We ran r2SCAN meta-GGA on brittle cleavage along a (10-10) sheet of Mg solutes occupying Al lattice sites in aluminum nitride [P63mc, no. 186] (wurtzite structure, 1.62 Mg per nm² or 1 per 4 primitive cells of the plane, neutral cell, cut between atomic planes 1.79 Å apart, with Al and N outermost on both sides) (remark: not checked against measurements; may depend on the slab's thickness) and found that its segregation energy per Mg atom from the bulk to the relaxed fracture surface (negative for an embrittler) is -1.80 eV, its relative change in relaxed work of separation with respect to the pure crystal is -9.6 % and its relaxed W_sep (total for the two surfaces) is 4.38 J/m^2. We ran r2SCAN+rVV10 on r2SCAN geometries on cleavage through a sheet of Mg on Rh sites in the (111) plane of Rh [Fm-3m] (4.0 Mg per nm² or 1 per 4 primitive cells of the plane, neutral cell, cut between atomic planes 2.19 Å apart) (remark: the same calculation in r2SCAN missed its lab check) and found that its segregation energy per Mg atom from the bulk to the relaxed fracture surface (negative for an embrittler) is -0.52 eV and its relative change in relaxed work of separation with respect to the pure crystal is -6.2 %.